Task: estimate the r²SCAN+D3(BJ) result for trigonal Al4SSe3 (P3m1, no. 156) ((0001) plane strained biaxially by +0.8%).
Answer: lattice constant a 3.722 Å, c-axis length 16.23 Å, crystal density 3.215 g cm⁻³, average nearest-neighbor distance 2.416 Å, shortest Al–X distance (X in the first shell) 2.354 Å and d_max from Al to its first coordination shell 2.572 Å

Q: What does MACE-MPA-0 (machine-learned potential) give for orthorhombic Ag3CuAl8 intermetallic (C222, no. 21) (remark: without LO-TO splitting)?
A: The highest-frequency Γ mode without LO–TO splitting is 277 cm-1.

Task: estimate the GGA-PBEsol result for rhombohedral GeSe2Sn (R-3m, no. 166) ((0001) plane strained biaxially by +0.5%).
Answer: strain energy 0.275 meV/atom and average in-plane stress (σ_xx + σ_yy)/2 (tensile > 0) 0.450 GPa

Task: estimate the SCAN result for double perovskite Ba2NbO6Sc ((001) plane strained biaxially by +1.6%).
Answer: atomic volume 14.4 Å3/atom